{"formula": "ZrIrSi", "sg": "Pnma, #62", "xc": "DFT-PBEsol", "remark": "doubtful: the average over energy may be far from the value at the Fermi level itself, and can even change the other way", "density of states within about 0.4 eV of the Fermi level [states/eV per atom]": 0.532}
{"formula": "Pt2AgGa", "sg": "P4/mmm, #123", "xc": "DFT (LDA)", "density of states within about 0.4 eV of the Fermi level [states/eV per atom]": 0.255}
{"formula": "Sc6Bi2SbS3", "sg": "C2/m, #12", "xc": "MS1", "density of states within about 0.4 eV of the Fermi level [states/eV per atom]": 0.459, "energy of mixing from Sc2BiS and Sc2SbS in the R-3m structure [meV/atom]": 1.223}
{"formula": "Pd8Si3Ge", "sg": "I4mm", "xc": "DFT-HSE06", "density of states within about 0.4 eV of the Fermi level [states/eV per atom]": 0.128, "energy of mixing from Pd2Si and Pd2Ge in the P4/nmm structure [meV/atom]": 3.055}
{"formula": "Pt5S3Se5Te2", "sg": "P3m1, #156", "case": "-3% (0001) biaxial strain", "xc": "r2SCAN-L", "density of states within about 0.4 eV of the Fermi level [states/eV per atom]": 0.220}
{"formula": "Sc3Co2Zn", "sg": "P4/mmm, #123", "xc": "PBEsol+SOC", "density of states within about 0.4 eV of the Fermi level [states/eV per atom]": 0.647, "largest spin moment on one atom [μB]": 0.000}
{"formula": "InGaSb", "sg": "P6_3/mmc, #194", "xc": "DFT-r2SCAN", "density of states within about 0.4 eV of the Fermi level [states/eV per atom]": 0.353, "highest zone-centre vibration of the computed cell [cm⁻¹]": 113.2}
{"formula": "TiRu2Al", "sg": "R-3m, #166", "case": "at the lattice parameters of MnRu2Al", "xc": "AM05", "density of states within about 0.4 eV of the Fermi level [states/eV per atom]": 0.787}
{"formula": "Hf7ZrAl4", "sg": "Cm, #8", "xc": "DFT-PBEsol", "density of states within about 0.4 eV of the Fermi level [states/eV per atom]": 0.732, "shear modulus (Hill average) [GPa]": 67.71, "Young's modulus (Hill average) [GPa]": 168.9, "highest zone-centre vibration of the computed cell [cm⁻¹]": 327.9, "energy of mixing from Zr2Al and Hf2Al in the P-62m structure [meV/atom]": 2.896, "Poisson's ratio (Hill average)": 0.247}
{"formula": "Mg2Pd3Si", "sg": "R-3m, #166", "xc": "DFT-HSE06", "density of states within about 0.4 eV of the Fermi level [states/eV per atom]": 0.201}
{"formula": "SrCa3Sb8", "sg": "Cm", "xc": "AM05", "density of states within about 0.4 eV of the Fermi level [states/eV per atom]": 0.323}
{"formula": "L12 PtPd3", "xc": "mBEEF", "density of states within about 0.4 eV of the Fermi level [states/eV per atom]": 1.494}